Formula & Symmetry & System & Functional & Remark & Result \\
\hline
(110)-oriented silicon with hydrogen surface termination outside the reaction site & - & band of the scissor of PH2 bonded to Ge (one mode per cell) at the reacting site after the step PH3(g) → PH2* + H* (at two bonded surface atoms (bare Ge and bare Ge)), cell covering 1.3 square nanometres & GGA-PBEsol & not checked against measurements; the product may have lower forms & surface-normal component of the infrared intensity per cell 0.0 km/mol \\
CTa & Fm-3m & free-standing 1.74 nm thick (110) film, 11-layer slab at 300 K, current in the [1-10] direction & RPBE on rescaled r²SCAN geometries & not checked against measurements & ballistic conductance per width G/W at -0.2 eV relative to the Fermi level 15.8 G₀/nm; ballistic conductance per width G/W at -0.1 eV relative to the Fermi level 15.6 G₀/nm; ballistic conductance per width G/W at +0.1 eV relative to the Fermi level 15.3 G₀/nm; ballistic conductance per width G/W at +0.2 eV relative to the Fermi level 14.7 G₀/nm \\
Ge4SeS3 & P-1 & Li on Ge's site, an ordered alloy, on the 2i site with 3 S neighbours at a mean 2.44 Å, with the pure elements as reservoirs & r²SCAN+rVV10 with HSE06 band edges & not checked against measurements & defect formation energy at mid-gap -2.00 eV; defect charge state q (E_F at midgap) -1 e \\
AlN & - & substitutional Hf impurity at the Al site paired with a substitutional Mg impurity at the Al site, charge +1, spin 1/2, about Cs symmetry, nucleus: N with 4 Al at 1.89 to 1.90 Å, 2.89 Å from the atom with the most spin, mean of 2 alike & HSE & - & integrated p spin density inside the atomic PAW sphere 0.044 electrons \\
O3* dissociation to O2* + O* on O/Ru(10-15) with an initial coverage of 8.9 O atoms/nm² & - & 1.35 nm² of surface per periodic cell & r²SCAN+rVV10//rev-vdW-DF2 & not checked against measurements; an adsorbed state may be short-lived; it may split as it lands; the layer rearranges into a higher form than its reference, and a lower one may exist; the search may have missed a lower arrangement of the layer & energy change of the surface reaction, each species adsorbed on its own -2.68 eV \\
Co substituting for Al at the coincidence interface of Al-terminated θ-CuAl2(001) with Ti(0001) & - & substitutional Al site, distance to interface 1.2 Å, area per solute atom 1.08 nm², surface unit cell ratio 3:15, rotation angle 15°, Ti strain 0.1% and -3.6% & r²SCAN & not checked against measurements; an idealized interface, with no sites tried inside the Ti; the partner has distorted; may depend strongly on the coverage; the host has moments that may be an artifact; the interface was relaxed in a higher electronic state & solute segregation energy, referenced to a substitutional site in bulk CuAl2 (negative values favour segregation) -0.84 eV \\
protolytic ligand substitution of MoI4(g) with (CH3)2NNH2(g) that produces Mo(CH3N(CH3)NH)I3(g) and releases HI(g) & - & - & transition-state theory with Eckart tunneling on ωB97M-V//ωB97X-D3(BJ) & this method missed its lab check on rates; overstated, as the saddle lies below the reactants & log₁₀ reaction probability per collision (100 °C, high-pressure limit) -6.0; log₁₀ reaction probability per collision (200 °C, high-pressure limit) -6.0; log₁₀ reaction probability per collision (300 °C, high-pressure limit) -6.0; log₁₀ reaction probability per collision (400 °C, high-pressure limit) -6.0 \\
β-Ga2O3 & - & substitutional C impurity at the O site paired with a substitutional Sn impurity at the Ga site, charge 0, spin 1/2, on the Ga site with 6 O at a mean 2.00 Å and the O site with 3 Ga at a mean 1.87 Å, about Cs symmetry, nucleus: O with 4 Ga at 1.89 to 2.09 Å, 2.98 Å from the atom with the most spin, mean of 2 alike & HSE & this charge is never the stable one & smallest-magnitude principal value of the ¹⁷O hyperfine tensor -2.87 MHz; principal component of A(¹⁷O) with the second-largest magnitude -3.02 MHz; ¹⁷O A-tensor eigenvalue of largest magnitude -7.13 MHz; core-polarisation term of the isotropic ¹⁷O HFCC 0.78 MHz \\
CH2/Ni2Al3(10-11) (Al-terminated) & - & - & RPBE//rev-vdW-DF2 & the same calculation in rev-vdW-DF2 missed its lab check & formation energy referenced to gas-phase CH4 and H2 0.48 eV \\
near-interfacial nitrogen vacancy in the SiO2/GaN(1-100) system & - & 3.3 Å into the GaN from interface 1, site bonded to 4 Ga & HSE & one site in one model; a metastable level; this method missed its lab check & +2/+1 trap level above the valence band edge of amorphous SiO2 1.43 eV; (+2/+1) charge transition level below the CBM of amorphous SiO2 6.04 eV \\
amorphous oxide with a metal composition of In:Ga:Zn = 4:1:1 & - & O atom (bonded to 3 In and 1 Ga; 3.50 Å from the defect) at an O vacancy (charge +2; the missing O was bonded to 3 In and 2 Zn; nearest metals In at 2.3 Å, Zn at 2.5 Å, In at 2.5 Å, Zn at 2.5 Å and In at 2.6 Å) & LAK on r²SCAN geometries & such values missed their lab check; a learned potential made the glass; includes a lasting rearrangement of the glass & ¹⁷O quadrupole coupling C_Q (eQV_zz/h) -1.80 MHz \\
fluorinated bixbyite Y2O3(111) (3.1 bridging F nm⁻²) & - & recoil ejection of O from the surface, PKA: O with 4 O–Y bonds to the surface, depth from topmost atom: 1.78 Å, direction: outward normal, cell: 1.94 nm², temperature: 0 K & r²SCAN molecular dynamics & not checked against measurements; from the kinematics of one elastic head-on hit from behind, so not a sputtering threshold & minimum incident He ion energy to reach the recoil threshold 18.3 eV; minimum incident Ne ion energy to reach the recoil threshold 11.9 eV; minimum incident Ar ion energy to reach the recoil threshold 14.3 eV; minimum incident Kr ion energy to reach the recoil threshold 21.8 eV; minimum incident Xe ion energy to reach the recoil threshold 30.3 eV; incident e⁻ energy at the onset of ejection by direct momentum transfer 79.3 keV \\
layered hexagonal (held flat) Al0.75Sc0.25N with C on 4.17% of the anion sites and O on 4.17% of the anion sites & - & relaxed lattice parameters and positions (zero stress), one Al36Sc12C2N44O2 SQS, no configurational averaging & HSE06 on r²SCAN+rVV10 geometries & not checked against measurements & total energy relative to the wurtzite structure 110.8 meV per formula unit \\
a Ge dangling bond (backed by two Ge and one O) near the interface of Al2O3 on Ge(001) & - & 0.3 Å into the Ge from interface 2, the lower (001) face of Ge against Al2O3, total charge 0, reaction: Ge-H + H′2 → Ge-H′ + HH′ & r²SCAN+rVV10 & one path at one site in one model; more than one step, with one saddle converged; not checked against measurements & forward reaction barrier 1.67 eV; back-reaction barrier, E_b,rev 1.67 eV \\
gaseous SbPhCl2 & - & name: dichloro(phenyl)antimony & G0W0@ωB97X-D3(BJ)//ωB97X-D3(BJ) & not checked against measurements & binding energy of occupied level 14 counted down from the HOMO, degenerate levels counted once 18.2 eV; binding energy of occupied level 15 counted down from the HOMO, degenerate levels counted once 19.9 eV; binding energy of occupied level 16 counted down from the HOMO, degenerate levels counted once 23.8 eV; binding energy of occupied level 17 counted down from the HOMO, degenerate levels counted once 24.5 eV; binding energy of occupied level 18 counted down from the HOMO, degenerate levels counted once 25.2 eV; binding energy of occupied level 19 counted down from the HOMO, degenerate levels counted once 26.7 eV \\
hydroxylated monoclinic HfO2 (001) facet with 7.6 μ-OH groups per nm² & - & C atom (in C9H17N2Zr; bonded to H, 2 C and Zr; one of 5 alike) of the adsorbed product of the step O-H* + ZrCp(NMe2)3 → O-Zr(C5H5)(NMe2)2* + HNMe2, coverage = 0.95/nm2 & r²SCAN ΔSCF on r²SCAN+rVV10 geometries & not checked against measurements; the product may have lower forms & ΔBE(C 1s) vs. gas-phase ZrCp(NMe2)3 C bonded to H, 2 C and Zr -0.04 eV; initial-state part of the C 1s shift (relative to C bonded to H, 2 C and Zr in gaseous ZrCp(NMe2)3) 0.91 eV; final-state (screening) part of the C 1s shift (relative to C bonded to H, 2 C and Zr in gaseous ZrCp(NMe2)3) -0.95 eV \\
luzonite Ga3AlAs4 & P-43m & Nb on Ga's site, an ordered alloy & HSE & - & emission FWHM at room temperature for electron capture in charge state +1 0.20 eV \\
3C-CSi & - & substitutional W impurity at the Si site, spin magnetic moments of 0 and 1 μB in charge states +2 and +1, respectively & HISS & this method missed its lab check & (+2/+1) double donor level above the valence band 1.24 eV; (+2/+1) double donor level below the conduction band 1.51 eV \\
a-Ga-Zn-O (cation ratio Ga:Zn = 2:1) & - & O atom (bonded to 1 Ga and 2 Zn; 2.62 Å from the defect) at an O vacancy with one H 2.2 Å away (charge -1; as H on metal; the missing O was bonded to 2 Ga and 1 Zn; the metals nearest to the vacant site are Ga at 1.2 Å, Zn at 1.9 Å, Ga at 2.4 Å, Ga at 2.7 Å and Zn at 3.1 Å) & r²SCAN & such values missed their lab check; a learned potential made the glass; metals trap two of the electrons & ¹⁷O quadrupole coupling C_Q (eQV_zz/h) 6.06 MHz; quadrupolar asymmetry parameter η_Q 0.65 \\
beta-N4Si3 & - & substitutional O impurity at the N site paired with an interstitial H atom, on N bonded to 3 Si at 1.74 Å on average, magnetization 1 μB per cell at charge -1 and 0 μB per cell at charge -2, not the lowest-energy form at charge -1 & DD-r²SCAN & one charge is never the lowest (negative U); it has rearranged away from the named sites; the pair isn't bound at some charges; one vibration describes it poorly; such values missed their lab check & Huang–Rhys factor for lattice relaxation after the charge-state change -2 → -1, evaluated in charge state -1 35; effective harmonic phonon energy of the q = -1 potential energy curve in the -1/-2 configuration coordinate diagram 53 meV; Huang–Rhys factor for lattice relaxation after the charge-state change -1 → -2, evaluated in charge state -2 45; effective harmonic phonon energy of the q = -2 potential energy curve in the -1/-2 configuration coordinate diagram 43 meV; PL band width W(0 K) for hole capture by the -2 state 0.52 eV \\
rock-salt PbSe & - & substitutional Ru impurity at the Pb site & r²SCAN+rVV10 & - & QTAIM charge of the Ru atom with the defect in the +3 charge state 0.77 e; QTAIM charge of the Ru atom with the defect in the +2 charge state 0.73 e; QTAIM charge of the Ru atom with the defect in the +1 charge state 0.65 e; QTAIM charge of the Ru atom with the defect in the 0 charge state 0.49 e \\
Ge & - & substitutional P paired with a single vacancy, at the measured lattice, charge 0, spin 1/2, about Cs symmetry, nucleus: Ge with 4 Ge at 2.44 to 2.48 Å, 2.48 Å from the atom with the most spin, mean of 2 alike & r²SCAN on HSE06 geometries & probably depends on the cell's size; sensitive to the k-mesh; rough, as it's sensitive to the k-mesh; the isotropic part lacks core polarization & isotropic ⁷³Ge hyperfine constant -7.70 MHz; b(⁷³Ge) (hyperfine tensor with A∥ = a + 2b) -2.29 MHz \\
(101) surface of α-cristobalite SiO2 with 4.9 Q³ silanols/nm² & - & band of the bend of CH bonded to two C and Ir (the 2nd highest in wavenumber of 8 such; 2 modes per cell) at the reacting site after the step O-H* + Ir(EtCp)(cod) → O-Ir(cod)* + EtCpH (cod = 1,5-cyclooctadiene), cell covering 1.6 square nanometres & GGA-PBEsol & not checked against measurements; another conformer than in r2SCAN+rVV10; the product may have lower forms; rough, from few k-points & IR band intensity per simulation cell (sum over both field directions parallel to the surface) 0.6 km/mol \\
amorphous phase of Ta3N5 & - & one Ar atom, static, min.-energy site, 1 cell, d(center–nearest atom) = 0.55 Å in pristine glass, min. contact d(Ar···N) = 2.60 Å & r²SCAN+rVV10 & a learned potential made the glass; bonds of the glass change; counted from a lower form of the glass & rigid-host harmonic ω_max of the guest 270 cm⁻¹; guest harm. vib. freq. (2nd highest, glass fixed) 190 cm⁻¹; guest harm. vib. freq. (3rd highest, glass fixed) 120 cm⁻¹ \\